Computed values

r2SCAN+rVV10 run on HBr adsorbed on the bare (111) facet of Rh, molecular adsorbate, areal density 1.01 nm⁻² (remark: at best metastable, as a reacted form is lower in r2SCAN+rVV10) finished: q_ads (Bader, net) = 0.11 e, change in work function on adsorption (ΔΦ) = -0.57 eV
rev-vdW-DF2 run on NH3 adsorbed on Ru(0001) precovered with 1.9 acac per nm², 1.59 nm² cell, acac: acetylacetonate finished: total net Bader charge summed over the adsorbate atoms = 0.21 e, ΔΦ_ads = -0.19 eV, largest harmonic frequency of the adsorbed species = 3308 1/cm
r2SCAN+rVV10 run on SiCl4/θ-TaN(0001), bare Ta termination, molecular adsorbate, areal density 1.12 nm⁻² (remark: the surface is metastable, as it has a lower form; at best metastable, as a reacted form is lower in r2SCAN+rVV10) finished: q_ads (Bader, net) = -0.27 e, change in work function on adsorption (ΔΦ) = -1.22 eV
r2SCAN+rVV10 run on octafluorocyclobutane adsorbed on bare Cu(111), molecular adsorbate, areal density 1.14 nm⁻² finished: q_ads (Bader, net) = -0.09 e, change in work function on adsorption (ΔΦ) = -0.22 eV
rev-vdW-DF2 run on CH2CH on CH3C/Ir(111) at a precoverage of 3.9 CH3C/nm², periodic surface cell of 1.03 square nanometres finished: total net Bader charge summed over the adsorbate atoms = -0.27 e, ΔΦ_ads = -0.16 eV, largest harmonic frequency of the adsorbed species = 2961 1/cm
r2SCAN+rVV10 run on RuCp2 adsorbed on fluorinated bixbyite In2O3(111), with 3.4 bridging F per nm², molecular adsorbate, areal density 0.56 nm⁻² finished: q_ads (Bader, net) = 0.11 e, VL shift upon adsorption = -0.71 eV
rev-vdW-DF2 run on Al(CH3)3Br adspecies on the Al termination of Al3Ti(110) finished: total net Bader charge summed over the adsorbate atoms = -0.85 e, work function shift on adsorption at 1 adsorbate per 1.4 nm² = 0.44 eV, largest harmonic frequency of the adsorbed species = 3043 1/cm
rev-vdW-DF2 run on SiIN(C(CH3)(NCH3))(CH3) adsorbed on Ru/Si-terminated CsCl-type RuSi(110) finished: total net Bader charge summed over the adsorbate atoms = -0.10 e, work function shift on adsorption at 1 adsorbate per 0.97 nm² = -1.14 eV, largest harmonic frequency of the adsorbed species = 3089 1/cm
r2SCAN+rVV10 run on MeSH adsorbed on amorphous Si3N4 with 4.3 NH2 and 4.3 NH per nm², molecular adsorbate, areal density 0.86 nm⁻² (remark: one small patch, and a learned potential made the glass; the surface is metastable, as it has a lower form) finished: q_ads (Bader, net) = -0.04 e, VL shift upon adsorption = 0.19 eV
rev-vdW-DF2 run on CH3C(CH)O adsorbate on the Ni/Si-terminated NiSi(111) facet finished: total net Bader charge summed over the adsorbate atoms = -1.50 e, work function shift on adsorption at 1 adsorbate per 1.16 nm² = -0.73 eV, largest harmonic frequency of the adsorbed species = 3059 1/cm
rev-vdW-DF2 run on TaH(CH3)3Cl adsorbed on Al-terminated Al3Ta(110) finished: total net Bader charge summed over the adsorbate atoms = -1.84 e, work function shift on adsorption at 1 adsorbate per 1.4 nm² = -0.18 eV, largest harmonic frequency of the adsorbed species = 3011 1/cm
rev-vdW-DF2 run on adsorbed cyclo-C(CC)CCHCHCHCH on the (111) surface of molybdenum finished: total net Bader charge summed over the adsorbate atoms = -2.29 e, work function shift on adsorption at 1 adsorbate per 1.2 nm² = -0.19 eV, largest harmonic frequency of the adsorbed species = 3094 1/cm
r2SCAN+rVV10 run on SiH2Cl2 on fluorinated α-Al2O3(0001) with 15.3 bridging F/nm², molecular adsorbate, areal density 0.73 nm⁻² finished: q_ads (Bader, net) = 0.02 e, VL shift upon adsorption = -0.11 eV
r2SCAN+rVV10 run on WCl5 adsorbed on α-cristobalite SiO2(101) with 2.4 OSiMe3 and 2.4 OH per nm², coverage 0.61 per nm², intact (remark: distant slab atoms move, so it may depend on the cell's size; one of several forms of this termination) finished: q_ads (Bader, net) = -0.07 e, VL shift upon adsorption = 0.45 eV, adsorbate spin magnetic moment from Hirshfeld partitioning (absolute value) = 0.97 μB
r2SCAN+rVV10 run on GaEt3 adsorbed on bare anatase TiO2(101), molecular adsorbate, areal density 0.86 nm⁻² finished: q_ads (Bader, net) = 0.05 e, VL shift upon adsorption = -0.13 eV
r2SCAN+rVV10 run on SO2 adsorbed on bare Si(100), with buckled dimers (p(2×2)), coverage 0.85 per nm², intact finished: q_ads (Bader, net) = -1.62 e, VL shift upon adsorption = 0.15 eV
rev-vdW-DF2 run on atomic O adsorbed on Al/Ni-terminated NiAl(110) precovered with 4.3 CO per nm², 0.94 nm² cell finished: total net Bader charge summed over the adsorbate atoms = -1.53 e, ΔΦ_ads = 0.07 eV, largest harmonic frequency of the adsorbed species = 514 1/cm
r2SCAN+rVV10 run on HNEt2 adsorbed on bare monoclinic ZrO2(-111), molecular adsorbate, areal density 0.75 nm⁻² finished: q_ads (Bader, net) = 0.07 e, VL shift upon adsorption = -0.78 eV
r2SCAN+rVV10 run on ZnCl2 adsorbed on hydroxylated wurtzite ZnO(0001), with 5.6 bridging OH per nm², coverage 0.92 per nm², intact (remark: the slab has an unscreened polarization field; a bond of the surface opens) finished: q_ads (Bader, net) = -0.09 e, VL shift upon adsorption = 2.60 eV
rev-vdW-DF2 run on SiF2I adspecies on the Si termination of Mo5Si3(110) finished: total net Bader charge summed over the adsorbate atoms = -0.30 e, work function shift on adsorption at 1 adsorbate per 1.01 nm² = 0.33 eV, largest harmonic frequency of the adsorbed species = 825 1/cm
rev-vdW-DF2 run on CH2N adsorbate on the silicon-terminated (111) face of TiSi2 in the C54 structure finished: total net Bader charge summed over the adsorbate atoms = -1.55 e, work function shift on adsorption at 1 adsorbate per 1.36 nm² = -0.24 eV, largest harmonic frequency of the adsorbed species = 3089 1/cm
rev-vdW-DF2 run on Al(dmap)(CH3) adsorbed on Al-terminated θ-CuAl2(001) precovered with 10.9 O per nm², 1.83 nm² cell, dmap: 1-dimethylamino-2-propoxide (remark: the surface itself rearranges; the layer rearranges into a lower form than its reference) finished: total net Bader charge summed over the adsorbate atoms = 0.83 e, ΔΦ_ads = -1.07 eV, largest harmonic frequency of the adsorbed species = 3086 1/cm
rev-vdW-DF2 run on Al(N(CH3)2)(EtCp) adsorbed on Al-terminated RuAl(100) finished: total net Bader charge summed over the adsorbate atoms = 0.11 e, work function shift on adsorption at 1 adsorbate per 1.61 nm² = -0.40 eV, largest harmonic frequency of the adsorbed species = 3130 1/cm
rev-vdW-DF2 run on CHCHCCH adsorbate on IrSi(011) with Si termination, indexed with axes b < a < c finished: total net Bader charge summed over the adsorbate atoms = -1.51 e, work function shift on adsorption at 1 adsorbate per 1.57 nm² = -0.20 eV, largest harmonic frequency of the adsorbed species = 3064 1/cm